Computed values

We ran PBEsol (partly with r2SCAN force constants) + T-matrix and Boltzmann transport on interstitial B in 4H-SiC [P63mc] (4H polytype, charge +3, no free-carrier scattering, 1e20 defects/cm³) (remark: the same calculation in r2SCAN missed its lab check on dopants that give free carriers; the defect's scattering is probably a little low; from a small supercell, whose images affect the defect strongly) and found that its mean phonon-defect scattering rate (2 THz) is 0.029 ns⁻¹, its mean phonon-defect scattering rate (3 THz) is 0.17 ns⁻¹, its mean phonon-defect scattering rate (4 THz) is 0.68 ns⁻¹, its mean phonon-defect scattering rate (6 THz) is 6.0 ns⁻¹, its mean phonon-defect scattering rate (8 THz) is 74 ns⁻¹ and its mean phonon-defect scattering rate (12 THz) is 180 ns⁻¹.
When selenium at the nitrogen position in wurtzite aluminum nitride ([defect] = 1×10²⁰ cm⁻³, q = +1, ignoring scattering from mobile carriers) is calculated with r2SCAN + T-matrix and Boltzmann transport (remark: this method missed its lab check on dopants that give free carriers; the defect's scattering is probably a little low), the mean phonon-defect scattering rate (2 THz) is 1.4 ns⁻¹, the mean phonon-defect scattering rate (3 THz) is 20 ns⁻¹, the mean phonon-defect scattering rate (4 THz) is 300 ns⁻¹, the mean phonon-defect scattering rate (6 THz) is 100 ns⁻¹, the mean phonon-defect scattering rate (8 THz) is 110 ns⁻¹ and the mean phonon-defect scattering rate (12 THz) is 140 ns⁻¹.
When a substitutional antimony dopant in diamond (carbon) ([defect] = 1×10²⁰ cm⁻³, q = +1, ignoring scattering from mobile carriers) is calculated with HSE06 (partly with r2SCAN force constants) + T-matrix and Boltzmann transport (remark: the same calculation in r2SCAN missed its lab check on dopants that give free carriers; from a small supercell, whose images affect the defect strongly), the mean phonon-defect scattering rate (4 THz) is 8.1 ns⁻¹, the mean phonon-defect scattering rate (6 THz) is 410 ns⁻¹, the mean phonon-defect scattering rate (8 THz) is 320 ns⁻¹, the mean phonon-defect scattering rate (12 THz) is 75 ns⁻¹, the mean phonon-defect scattering rate (16 THz) is 110 ns⁻¹ and the mean phonon-defect scattering rate (24 THz) is 110 ns⁻¹.
When a substitutional tungsten dopant in diamond cubic silicon [No. 227] (1×10^20 uncharged defects per cm³, each with 2 unpaired electrons) is calculated with PBEsol (partly with r2SCAN force constants) + T-matrix and Boltzmann transport (remark: the same calculation in r2SCAN missed its lab check; leaves out scattering by the defect's spin or reorientation; from a small supercell, whose images affect the defect strongly), the mean phonon-defect scattering rate (1 THz) is 2.0 ns⁻¹, the mean phonon-defect scattering rate (1.5 THz) is 42 ns⁻¹, the mean phonon-defect scattering rate (2 THz) is 530 ns⁻¹, the mean phonon-defect scattering rate (3 THz) is 140 ns⁻¹, the mean phonon-defect scattering rate (4 THz) is 140 ns⁻¹ and the mean phonon-defect scattering rate (6 THz) is 110 ns⁻¹.